{"formula": "4H-SiC", "case": "O-Ga pair (O_C–Ga_Si), 4H polytype, charge 0, spin 1/2, on the hexagonal site of Si and the quasi-cubic site of C, about C1 symmetry, nucleus: C with 4 Si at 1.88 to 1.89 Å, 4.58 Å from the atom with the most spin", "xc": "HSE06 hybrid DFT", "principal ¹³C hyperfine coupling constant of smallest magnitude [MHz]": 28.5, "intermediate-magnitude principal value of the ¹³C hyperfine tensor [MHz]": 28.6, "largest-magnitude principal component of the carbon-13 HFC tensor [MHz]": 32.4, "core spin-polarisation contribution to the ¹³C Fermi contact term [MHz]": -0.70}
{"formula": "diamond (C)", "case": "Mg-B pair (Mg_C–B_C), charge 0, spin 1/2, about Cs symmetry, nucleus: C with 4 C at 1.53 to 1.55 Å, 2.33 Å from the atom with the most spin", "xc": "HSE06 hybrid DFT", "principal ¹³C hyperfine coupling constant of smallest magnitude [MHz]": 22.7, "intermediate-magnitude principal value of the ¹³C hyperfine tensor [MHz]": 23.1, "largest-magnitude principal component of the carbon-13 HFC tensor [MHz]": 38.1, "core spin-polarisation contribution to the ¹³C Fermi contact term [MHz]": -4.93}